First-principles data

With r2SCAN, we obtain for V6CrFe2 intermetallic (P-3m1) a distance between nearest iron atoms of 2.50 Å, a distance between nearest vanadium atoms of 2.51 Å and a minimum vanadium–chromium bond distance d_min of 2.52 Å. Calculations on CaVO6P (P21/c) with r2SCAN yield a minimum phosphorus–oxygen bond distance d_min of 1.51 Å, a minimum vanadium–oxygen bond distance d_min of 1.63 Å and a minimum calcium–oxygen bond distance d_min of 2.31 Å.